DFT results

NaTlCl2 in Cmcm by HSE06 → computed band gap 4.21 eV
β-nickel(II) pyrophosphate by r²SCAN+rVV10 → computed least direct gap 2.91 eV
Sb2SeS2 in Pnma by r2SCAN → electronic permittivity by r2SCAN 12.03
Cs2Hg3Te4 in P42/mbc by r²SCAN+rVV10 (remark: the crystal is unstable) → energy given off on taking up O2 3.99 eV per molecule
Na2Ni2Pd3S6 in Immm by HSE06 → computed band gap 1.13 eV
Ba2GdAlO5 in P21/m by r2SCAN → magnetic moment 0.00 μB/atom
CrV2Cl6 in Pc by r²SCAN+U+rVV10 → density 3.13 g/cm³, energy above competing phases 65 meV/atom
Na3Fe5Mo2O10 in P-1 by r²SCAN+U → formation energy -1.69 eV/atom
CsInI4 in P6222 by PBE → magnetic moment 0.00 μB/atom
MgTiCo2 in Fm-3m by PBE → density 6.05 g/cm³, energy above competing phases 29 meV/atom, cohesive energy 4.42 eV/atom, states at Fermi level 0.20 per eV per atom
Ba2NiCoO5 in I41md by r2SCAN → density 5.54 g/cm³, energy above competing phases 153 meV/atom, cohesive energy 4.97 eV/atom
W4Be2C5 in R-3m by r2SCAN → density 13.21 g/cm³, energy above competing phases 40 meV/atom, cohesive energy 7.22 eV/atom, states at Fermi level 0.13 per eV per atom